First-principles data

1. Fe4IrCoSi2 (P-4m2): HSE06 volume 11.9 Å^3/atom
2. Mn7Pd9 (I4/mmm), +1.2% biaxial strain in the (110) plane: PBEsol (remark: not the ground state) lattice strain Δd/d0 of the (110) planes -1.152 %
3. AlB4N5 (I-4), uniaxial strain ∥ [001]: +3%: r²SCAN harmonic average of the effective mass of holes over crystal directions 0.581 mₑ, ΔE vs. the undeformed cell 10.03 meV/atom, uniaxial stress (+ tensile, − compressive) 16.56 GPa
4. Fr2NaLiTe2 (P-4m2): PBEsol bulk modulus B0 17 GPa
5. Hg3ZnS2Se2 (Cmm2): TM R(589 nm) 31.37 %, n(589 nm) 3.347, extinction coefficient k at 589 nm 0.783, n(193 nm) 2.201, extinction coefficient k at 193 nm 1.488
6. Ga2Al2NSb3 (C2): r²SCAN volume 23.1 Å^3/atom
7. C2H2N2S2 (Pbca), pressurized to 4.5 GPa: evGW0@r2SCAN (remark: doubtful: the cells may differ in a second way, such as a distortion that only some of them made, so their differences needn't come from the stated change) calculated Eg (direct) 4.761 eV
8. ordered Sn1.5Si1.5N4 (Pm): PBEsol median photon energy of the optical transitions 7.317 eV
9. Pt2PbGa2 (P63/mmc): r²SCAN mean density of states in a window of roughly ±0.2 eV centred on EF 0.333 states/eV per atom
10. Pt2Al (Pmma): r²SCAN mean density of states in a window of roughly ±0.4 eV centred on EF 0.235 states/eV per atom
11. body-centered cubic Sr, (111) in-plane biaxial strain of +0.75%: r²SCAN mean density of states in a window of roughly ±0.2 eV centred on EF 1.592 states/eV per atom, average Fermi velocity 2.903 10⁵ m/s, ΔE vs. the undeformed cell 0.498 meV/atom, avg. in-plane stress (+ = tension) 0.201 GPa
12. YSc3In2N6 (Amm2), (001) in-plane biaxial strain of -1.2%: PBEsol (remark: doubtful: two programs disagree under PBEsol) harmonic average of the effective mass of holes over crystal directions 0.657 mₑ
13. Sr2CdSb2 (Cmc2_1): HSE06 volume 34.1 Å^3/atom
14. C4H7BrClNS2 (Cc): r2SCAN+SOC (remark: doubtful) me* 6.84 mₑ
15. NiFe2Se4 (C2/m), -0.75% biaxial strain in the (001) plane: r²SCAN (remark: doubtful) volume 17.6 Å^3/atom
16. Ge3Bi6SbAs2 (C2/m): PET-MAD-S 1.6 (machine-learned potential) E_form 0.22 eV/atom
17. Co2Pt3 (C2/m): EAM (force field) volume 13.3 Å^3/atom
18. Zr2MnPt9 (P4/mmm): SevenNet-l3i5 (machine-learned potential) Voigt–Reuss–Hill shear modulus 65.53 GPa, Hill Young's modulus EH 178.2 GPa, C11 287.7 GPa, C12 182.6 GPa, C13 173.3 GPa, C33 273.0 GPa
19. BaSnV2O8 (P-3m1): WC C13 49.70 GPa, C33 113.0 GPa, C44 19.65 GPa, ν_VRH 0.366, polycrystalline longitudinal elastic wave velocity vl 5.181 km s⁻¹, polycrystalline transverse sound velocity 2.378 km s⁻¹
20. Ni3CuAl2 (P3m1), (11-20) in-plane biaxial strain of -2.4%: LDA volume 11.1 Å^3/atom
21. YCoGa5 (P4/mmm), (001) in-plane biaxial strain of +2.25%: r²SCAN volume 17.4 Å^3/atom
22. Ca4HfPtO8 (P2/m), (010) in-plane biaxial strain of -4.5%: r²SCAN distance from hafnium to the furthest atom in its first coordination sphere 2.120 Å, lattice strain Δd/d0 of the (010) planes 2.653 %
23. C12H10Cl2HgN2O4 (P-1), pressurized to 0.5 GPa: r2SCAN+D3(BJ) distance from nitrogen to the furthest atom in its first coordination sphere 1.337 Å, dilatation ΔV/V -2.990 %
24. orthorhombic SrCuO2, pressurized to 10 GPa: WC mean density of states in a window of roughly ±0.2 eV centred on EF 0.165 states/eV per atom